First-principles data

compound	symmetry	theory	remark	result
LaAu$_2$ZnSn	F222	optB88-vdW	-	N(E) within ~0.4 eV of E$_F$ 0.520 states/eV per atom
BaBi$_2$ZrO$_6$	R$\bar{3}$	WC	-	theoretical band gap E$_g$ 2.28 eV
WPt5	P2/m	PBEsol+SOC	-	N(E) within ~0.4 eV of E$_F$ 0.861 states/eV per atom
BeCd$_3$ZnTe$_5$	R3m	PBEsol	doubtful	mean electronic dielectric constant ε$_∞$ 8.732; isotropic average of the lattice thermal conductivity tensor at room temperature 3.742 W m⁻¹ K⁻¹; lattice contribution to the thermal conductivity normal to the c axis at room temperature 4.032 W m⁻¹ K⁻¹; lattice contribution to the c-axis thermal conductivity at room temperature 3.163 W m⁻¹ K⁻¹; mean κ$_{lat}$ of the monoisotopic crystal at room temperature 3.813 W m⁻¹ K⁻¹; directionally averaged long-wavelength refractive index 2.955